Simulation summary

| Compound | System | Theory | Remark | Smallest-magnitude principal value of the HFC tensor A(¹³⁹La) [MHz] | Principal ¹³⁹La hyperfine coupling of second-largest magnitude [MHz] | ¹³⁹La A-tensor principal component (largest in magnitude) [MHz] |
|---|---|---|---|---|---|---|
| A-type lanthanum oxide | F–vacancy complex (FO–VO), charge -3, spin 1, on the O site with 6 La at a mean 2.73 Å and the O site with 4 La at a mean 2.39 Å, about C1 symmetry, nucleus: La with 5 O at 2.36 to 3.12 Å and 1 F at 2.94 Å, 3.84 Å from the atom with the most spin | hybrid DFT (HSE06) | hardly checked against measurements for such a metal; the ground state is unsure; the orbital term is left out, and may be large; the isotropic part lacks core polarization | 42.4 | 54.4 | 69.0 |